Simulation summary

HSE06 ΔSCF on r2SCAN+rVV10 geometries run on dimerized Si(100) (2×1) fully covered by OH/H pairs, one per dimer, with the OH groups in line along one side of the row, O atom (in MoO2; bonded to Mo; one of 2 alike) of the adsorbed product of the step O-H* + O-MoO2Cl* → (O)2MoO2* + HCl (earlier: MoO2Cl2 binds at O-H and loses Cl as HCl), coverage = 0.85/nm2 (remark: not checked against measurements; the product may have lower forms; less sure, as electrons probably drifted into a level that the hole pulls down) finished: O 1s core-level shift (CLS) from the line of O bound to Mo in gas-phase MoO2Cl2 = -3.17 eV
r2SCAN ΔSCF run on amorphous In-Ga-Zn-O (In:Ga:Zn = 5:1:3), O atom (neighbours Zn at 1.91 Å (which has 4 O), In at 2.07 Å (5 O), In at 2.18 Å (6 O); 2.35 Å from the defect) at an O vacancy holding one H (charge +1; as H on metal; the missing O was bonded to 2 In, 1 Ga and 1 Zn; nearest metals In at 2.0 Å, In at 2.2 Å, Zn at 2.5 Å, Ga at 2.8 Å and Zn at 3.6 Å) (remark: not checked against measurements; a learned potential made the glass; the structure isn't a minimum in HSE06; without the cell's charged background, about 0.2 eV higher per unit of positive charge) finished: ΔEB(O 1s) with respect to the pristine-film O average = -0.45 eV
HSE06 ΔSCF on r2SCAN+rVV10 geometries run on α-cristobalite SiO2(101) slab terminated by 2.4 Me3SiO and 2.4 OH groups per nm² of surface, O atom (in a molecule with no bond to the surface; bonded to H and C; donating an H bond to O) of intact adsorbed HCOOH, coverage = 0.61/nm2 (remark: not checked against measurements; one of several forms of this termination; at best metastable, as a reacted form is lower) finished: O 1s binding energy shift relative to O bonded to H and C in gas-phase HCOOH = -1.88 eV
HSE06 ΔSCF on r2SCAN geometries run on amorphous In-Ga-Zn-O (In:Ga:Zn = 1:3:6), O atom (neighbours Ga at 1.85 Å (which has 4 O), Zn at 1.90 Å (4 O), Ga at 1.90 Å (4 O)), sample 4, generated by quenching, no defect introduced (remark: not checked against measurements; a learned potential made the glass) finished: ΔEB(O 1s) with respect to the pristine-film O average = 0.56 eV
PBEsol ΔSCF on HSE06 geometries run on SiO2 on Si(001) (model 3), O atom (bonded to 2 Si at 1.62 to 1.64 Å with an angle of 132°; 3.4 Å from the defect's centre; 1.6 Å into the Si from the interface) at a Si dangling bond (backed by three Si, a model of the Pb1 centre) (charge 0; spin moment 1 μB; 1.1 Å into the Si from the interface) in a stack (remark: atoms' shifts narrowly missed their lab check; one small model of the interface; the mean of any spin-split line; includes this model's interface dipole) finished: oxygen 1s binding energy minus its average over the interior of the amorphous SiO2 lacking the defect = -1.63 eV
PBEsol ΔSCF on r2SCAN geometries run on α-aluminium oxide [R-3c], point defect Cu_{Al}, charge -2, atom: O with 3 Al at 1.78 to 1.86 Å, 2.5 Å from the defect (remark: such values missed their lab check) finished: ΔBE(O 1s) vs. defect-free bulk = -1.69 eV
HSE06 ΔSCF on r2SCAN geometries run on argutite (germanium oxide), point defect Ga_{Ge}, charge -1, atom: O with 2 Ge at 1.85 Å and 1 Ga at 1.94 Å, 1.9 Å from the defect (remark: such values missed their lab check) finished: ΔBE(O 1s) vs. defect-free bulk = -0.78 eV
r2SCAN ΔSCF run on amorphous In-Ga-Zn-O (In:Ga:Zn = 2:1:2), O atom (neighbours In at 2.05 Å (which has 5 O), In at 2.08 Å (5 O), In at 2.15 Å (6 O)), sample 3, generated by quenching, no defect introduced (remark: not checked against measurements; a learned potential made the glass) finished: ΔEB(O 1s) with respect to the pristine-film O average = -0.33 eV